Task: estimate the transition-state theory on optB88-vdW//r2SCAN+rVV10 result for the reaction MoCl5 → MoCl5* (between the inhibitors) at a full inhibitor layer of aniline (bound by aniline → C6H6N* + ½ H2; 3.7 per nm²) on bare Cu(110) (1.08 nm² cell, gas at 10 Pa) (remark: not checked against measurements; each molecule is taken to wait as the bound ion; from a constrained structure, not a true saddle; the top may be a constrained point on the way into the layer; with estimated vibrations).
Answer: log10(k_rev/s⁻¹) at 400 °C 11.6

Task: estimate the transition-state theory on r2SCAN+rVV10 result for the reaction C2H5S* → C2H5* + S* at a full inhibitor layer of diethyl sulfide (bound by Et2S → C2H5S* + C2H5*; 2.2 per nm²) on bare TiN(100) slab (A = 1.78 nm² per cell) (remark: this method missed its lab check on layers' densities and losses; the products may lie far above their lowest places; the reference surface relaxed to a lower form; with estimated vibrations).
Answer: log10(k_rev/s⁻¹) at 250 °C 3.1

Task: estimate the transition-state theory on optB88-vdW//r2SCAN+rVV10 result for the reaction 2 SiC4H11O3* → Si2C4H13O6* + C4H9* at a full inhibitor layer of butyltrihydroxysilane (bound by Si(nBu)(OH)3 → SiC4H11O3* + ½ H2; 5.2 per nm²) on clean (110) surface of molybdenum (A = 1.54 nm² per cell) (remark: r2SCAN+rVV10 missed its lab check on layers' densities and losses; from a constrained structure, not a true saddle; the products may lie far above their lowest places; with estimated vibrations).
Answer: log10(k_rev/s⁻¹) at 250 °C 10.9

Task: estimate the transition-state theory on ωB97M-V//r2SCAN+rVV10 result for the reaction O-H* + Si(nPr)Cl3 → O-Si(nPr)Cl2* + HCl (Si(nPr)Cl3 = trichloro(propyl)silane) on amorphous HfO2 surface with an OH density of 6.7 nm⁻² (1.19 nm² supercell, gas pressure 10 Pa) (remark: r2SCAN+rVV10 missed its lab check on sticking probabilities; a higher saddle may lie on the way; one patch of a glass that a learned potential made; other bonds change too; the saddle may be that of another motion).
Answer: log10(k_rev/s⁻¹) at 250 °C 5.5 and log10 of the reaction probability per impingement at T = 250 °C -0.7